Calculated properties

With harmonic transition-state theory on RPBE//rev-vdW-DF2, we obtain for the surface reaction CH3CH2CHC_ads → CH3CHCHC_ads + H_ads on Al3Sc(111), Al/Sc termination a decadic logarithm of the forward rate coefficient in s⁻¹ at 200 °C of 4.7, a decadic logarithm of the forward rate coefficient in s⁻¹ at 300 °C of 6.1, a decadic logarithm of the forward rate coefficient in s⁻¹ at 400 °C of 7.0 and a base-10 logarithm of the per-site reverse rate constant in s⁻¹ at 300 °C and unit coverages of 8.8.

Calculations on dissociation of adsorbed Ir(CH2CHCH2)3 into adsorbed Ir(CH2CHCH2)2(CH2CHCH) and an adsorbed H atom on Si-terminated IrSi(011) (axes b < a < c) with harmonic transition-state theory on r2SCAN+rVV10//rev-vdW-DF2 (remark: the same calculation in rev-vdW-DF2 missed its lab check on barriers) yield a decadic logarithm of the forward rate coefficient in s⁻¹ at 200 °C of 3.4, a decadic logarithm of the forward rate coefficient in s⁻¹ at 300 °C of 5.1, a decadic logarithm of the forward rate coefficient in s⁻¹ at 400 °C of 6.3, a base-10 logarithm of the per-site reverse rate constant in s⁻¹ at 300 °C and unit coverages of -8.6 and a log10 of the reactive sticking coefficient at 300 °C of 0.0.

Calculations on the reaction CH2CCHCC* → CHCCHCC* + H* on Al/Ni-terminated NiAl(110) with harmonic transition-state theory on rev-vdW-DF2 (remark: this method missed its lab check on barriers) yield a decadic logarithm of the forward rate coefficient in s⁻¹ at 200 °C of 2.7, a decadic logarithm of the forward rate coefficient in s⁻¹ at 300 °C of 4.6, a decadic logarithm of the forward rate coefficient in s⁻¹ at 400 °C of 5.9 and a base-10 logarithm of the per-site reverse rate constant in s⁻¹ at 300 °C and unit coverages of 8.6.

With harmonic transition-state theory on RPBE//rev-vdW-DF2, we obtain for the reaction W((CH3)3CN)* + O* → W(CH3C(CH2)(CH3)N)* + OH* on W(110) (remark: a bond is so stretched that an adsorbate may be little more than its pieces; a ligand is bound by another atom than usual; the barrier may be far too high, as the path may not begin at the reactant's lowest pose) a log₁₀(k_1/s⁻¹), forward step, per site with θ = 1 for each adsorbed reactant, T = 200 °C of -9.8, a log₁₀(k_1/s⁻¹), forward step, per site with θ = 1 for each adsorbed reactant, T = 300 °C of -5.9 and a log₁₀(k_1/s⁻¹), forward step, per site with θ = 1 for each adsorbed reactant, T = 400 °C of -3.1.

Calculations on the reaction TiCl* + H* → Ti* + HCl* on Si-terminated C54-TiSi2(111) with harmonic transition-state theory on r2SCAN+rVV10//rev-vdW-DF2 (remark: the same calculation in rev-vdW-DF2 missed its lab check on barriers) yield a log₁₀(k_1/s⁻¹), forward step, per site with θ = 1 for each adsorbed reactant, T = 200 °C of -11.0, a log₁₀(k_1/s⁻¹), forward step, per site with θ = 1 for each adsorbed reactant, T = 300 °C of -6.8, a log₁₀(k_1/s⁻¹), forward step, per site with θ = 1 for each adsorbed reactant, T = 400 °C of -3.9 and a base-10 logarithm of the per-site reverse rate constant in s⁻¹ at 300 °C and unit coverages of 11.6.

With harmonic transition-state theory on RPBE//rev-vdW-DF2, we obtain for Al(C2H5)Cl2_ads → Al(C2H5)Cl_ads + Cl_ads on aluminum-terminated Al3Ta(110) a decadic logarithm of the forward rate coefficient in s⁻¹ at 200 °C of 9.2, a decadic logarithm of the forward rate coefficient in s⁻¹ at 300 °C of 9.9, a decadic logarithm of the forward rate coefficient in s⁻¹ at 400 °C of 10.4, a base-10 logarithm of the per-site reverse rate constant in s⁻¹ at 300 °C and unit coverages of 12.3 and a log10 of the reactive sticking coefficient at 300 °C of 0.0.

Calculations on Ni(NO)* → Ni* + NO* on the Si-terminated (111) surface of NiSi2 with harmonic transition-state theory on optB88-vdW//rev-vdW-DF2 (remark: the same calculation in rev-vdW-DF2 missed its lab check on barriers) yield a decadic logarithm of the forward rate coefficient in s⁻¹ at 200 °C of 7.6, a decadic logarithm of the forward rate coefficient in s⁻¹ at 300 °C of 8.2 and a decadic logarithm of the forward rate coefficient in s⁻¹ at 400 °C of 8.7.

With harmonic transition-state theory on RPBE//rev-vdW-DF2, we obtain for the reaction Al(CH3CH(CH2)CH3)2F* → Al(CH3CH(CH2)CH3)2* + F* on Al-terminated γ-TiAl(110) a decadic logarithm of the forward rate coefficient in s⁻¹ at 200 °C of 7.7, a decadic logarithm of the forward rate coefficient in s⁻¹ at 300 °C of 8.6, a decadic logarithm of the forward rate coefficient in s⁻¹ at 400 °C of 9.3, a base-10 logarithm of the per-site reverse rate constant in s⁻¹ at 300 °C and unit coverages of 11.8 and a log10 of the reactive sticking coefficient at 300 °C of -7.5.

With harmonic transition-state theory on rev-vdW-DF2, we obtain for the reaction Ru(EtCp)(dmpd)* + O* → Ru(dmpd)* + cyclo[C(CH2CH3)(O)CHCHCHCH]* on Ru(10-15) (dmpd: 2,4-dimethylpentadienyl) (remark: this method missed its lab check on barriers; the saddle is only one stage's, and another may be higher; a lower path, on which other bonds change too, may exist; the barrier may be far too high, as the path may not begin at the reactant's lowest pose; DFT didn't follow the whole path) a log₁₀(k_1/s⁻¹), forward step, per site with θ = 1 for each adsorbed reactant, T = 200 °C of -16.0, a log₁₀(k_1/s⁻¹), forward step, per site with θ = 1 for each adsorbed reactant, T = 300 °C of -11.0, a log₁₀(k_1/s⁻¹), forward step, per site with θ = 1 for each adsorbed reactant, T = 400 °C of -7.5 and a base-10 logarithm of the per-site reverse rate constant in s⁻¹ at 300 °C and unit coverages of -13.5.

Calculations on the reaction TaH2Cp2* → TaH2(Cp)* + (Cp)* on Si-terminated TaSi2(10-12) with harmonic transition-state theory on RPBE//rev-vdW-DF2 (remark: the barrier may be far too high, as the path may not begin at the reactant's lowest pose) yield a decadic logarithm of the forward rate coefficient in s⁻¹ at 200 °C of 0.0, a decadic logarithm of the forward rate coefficient in s⁻¹ at 300 °C of 2.3 and a decadic logarithm of the forward rate coefficient in s⁻¹ at 400 °C of 4.0.

With harmonic transition-state theory on RPBE//rev-vdW-DF2, we obtain for the surface reaction CHCCCHCHC_ads → CCHCHCCC_ads + H_ads on IrAl(110), Al/Ir termination a decadic logarithm of the forward rate coefficient in s⁻¹ at 200 °C of 4.3, a decadic logarithm of the forward rate coefficient in s⁻¹ at 300 °C of 5.9, a decadic logarithm of the forward rate coefficient in s⁻¹ at 400 °C of 7.0 and a base-10 logarithm of the per-site reverse rate constant in s⁻¹ at 300 °C and unit coverages of 4.0.

Calculations on *MoF6 → *MoF5 + *F over Mo(111) with harmonic transition-state theory on RPBE//rev-vdW-DF2 (remark: the saddle is mainly another motion than the bond's breaking) yield a decadic logarithm of the forward rate coefficient in s⁻¹ at 200 °C of 7.5, a decadic logarithm of the forward rate coefficient in s⁻¹ at 300 °C of 8.2, a decadic logarithm of the forward rate coefficient in s⁻¹ at 400 °C of 8.6, a base-10 logarithm of the per-site reverse rate constant in s⁻¹ at 300 °C and unit coverages of -4.9 and a log10 of the reactive sticking coefficient at 300 °C of 0.0.